Calculated properties

Within r2SCAN, Sr₂PdGe (Amm2) is found to have a near-Fermi-level density of states (DOS, window half-width ≈ 0.2 eV) of 0.508 states/eV per atom, an average Fermi velocity of 3.821 10⁵ m/s, an intraband plasma frequency ωp (isotropic average) of 2.833 eV and a ρ0λ averaged over transport directions of 29.19 10⁻¹⁶ Ω m².
Within HSE06, dolomite (CaMgC₂O₆) is found to have a calculated electronic band gap of 7.19 eV.
Within BEEF-vdW, PdAg (Fd-3m) is found to have a volume of 17.0 Å³/atom.
Within r2SCAN, Au₂SbAsS₄ (P1) ((010)-plane biaxial strain: -3%, cell clamped out of plane) (remark: without LO-TO splitting) is found to have a highest optical phonon frequency at Γ of 426 cm-1.
Au₂MgSiTe₄ (I4̄) was studied in WC, where its volume equals 30.3 Å³/atom.
Within LDA, MgLaAg₂ (R3̄m) is found to have a formation energy from the elements of -0.28 eV per atom.
ZnCuSi (F-43m) (on the lattice of AuCuSi) was studied in r2SCAN, where its near-Fermi-level density of states (DOS, window half-width ≈ 0.2 eV) equals 0.308 states/eV per atom, its average Fermi velocity equals 10.53 10⁵ m/s, its intraband plasma frequency ωp (isotropic average) equals 7.731 eV and its ρ0λ averaged over transport directions equals 9.076 10⁻¹⁶ Ω m².
Ti₂NbSi₂ (P4/mbm) (ε_[110] = +3%, uniaxial) was studied in r2SCAN+SOC, where its near-Fermi-level density of states (DOS, window half-width ≈ 0.2 eV) equals 0.449 states/eV per atom, its strain energy equals 11.40 meV atom⁻¹ and its uniaxial stress (tension positive) equals 7.694 GPa.